Simulation summary

According to r2SCAN+rVV10, a surface Ru atom (bonded to H and 9 Ru, and to C of the adsorbate; level with the adsorbate-free surface's top heavy atom) beside intact adsorbed MeCHO on bare Ru(0001) (coverage 0.99 per nm²) (remark: at best metastable, as a reacted form is lower) has a r(Ru-H) of 1.81 angstrom, a shortest Ru–Ru bond length of 2.60 angstrom, a longest Ru-Ru bond distance of 2.74 angstrom and an interatomic distance of the Ru-C bond (substrate to adsorbate) of 2.23 angstrom.